FrCs2ScF6 (I4/m, no. 87) | DFT-r2SCAN | mean electron mass 0.46 electron masses
Ag3AuS2 (R32, no. 155) | DFT-r2SCAN | mean electron mass 0.51 electron masses
Al4SbPBi2 (I-4, no. 82) | DFT-PBEsol | mean electron mass 0.07 electron masses
Cs3SO4F (P-43m, no. 215) | DFT-PBEsol | mean electron mass 0.45 electron masses
KRbAg2ZrTe4 (P2, no. 3) | DFT-r2SCAN | mean electron mass 0.64 electron masses
Mg6SSe5 (C2/m, no. 12) | DFT (LDA) (remark: doubtful) | mean electron mass 0.29 electron masses
Cs2SrCdCl6 (Fm-3m) | DFT-r2SCAN | mean electron mass 0.43 electron masses
Cs2OsO2F4 (C2/m) | DFT-r2SCAN (remark: doubtful) | mean electron mass 4.31 electron masses
Li5NI2 (Immm, no. 71) | DFT-r2SCAN | mean electron mass 0.44 electron masses
CsRb2InBrCl3 (Pm, no. 6) | r2SCAN+rVV10 | mean electron mass 0.71 electron masses
Na2InGaSe4 (I-42m, no. 121) | TM | mean electron mass 0.18 electron masses
TlRhF6 (R-3, no. 148) | DFT-r2SCAN | mean electron mass 0.84 electron masses
Cs2MgZnSTe2 (Cm, no. 8) | TASK | mean electron mass 0.44 electron masses
Al5P3Sb2 (R3m, no. 160) | v2-sregTM | mean electron mass 0.35 electron masses
As2Se5 (Fdd2) | DFT-PBEsol (remark: doubtful) | mean electron mass 1.15 electron masses
Be2Sn2P3As (C2, no. 5) | mBJ | mean electron mass 0.36 electron masses
RbScSe2 (R-3m) | DFT-PBEsol | mean electron mass 0.61 electron masses
Ba2CdC3N6 (C2/m, no. 12) | BLYP | mean electron mass 0.92 electron masses
KHClI (Pm) | SCAN+rVV10 | mean electron mass 0.42 electron masses
Ca2CuO2I (R-3m, no. 166) | DFT-PBEsol | mean electron mass 0.95 electron masses
BaSnS3 (C2/m, no. 12) | r2SCAN+SOC | mean electron mass 0.79 electron masses
Ca2Zn2SeS3 (C2, no. 5) | BEEF-vdW | mean electron mass 0.28 electron masses
Ca3Zn3BiSb2H3 (R3, no. 146) | PBEsol+U | mean electron mass 0.23 electron masses
Sr2PtH4 (I4/mmm, no. 139) | r2SCAN+D3(BJ) | mean electron mass 0.39 electron masses
K2Sn2Se5S (P1, no. 1) | DFT-r2SCAN | mean electron mass 0.57 electron masses
AgAuZnGeSe4 (I-4, no. 82) | DFT-HSE06 | mean electron mass 0.08 electron masses
CsKScBiSe4 (P2/m) | r2SCAN+D3(BJ) (remark: doubtful) | mean electron mass 0.40 electron masses
rubidium dichloroiodide (R-3m, no. 166) | DFT (LDA) | mean electron mass 0.75 electron masses
In2Al5As4P3 (R3m, no. 160) | DFT-r2SCAN | mean electron mass 0.34 electron masses
Cs2SrCaBr6 (Fm-3m, no. 225) | MS0 | mean electron mass 0.38 electron masses
YTaN2O (Ima2, no. 46) | SG4 | mean electron mass 0.41 electron masses
HgMg3STe3 (Amm2, no. 38) | DFT-PBEsol | mean electron mass 0.10 electron masses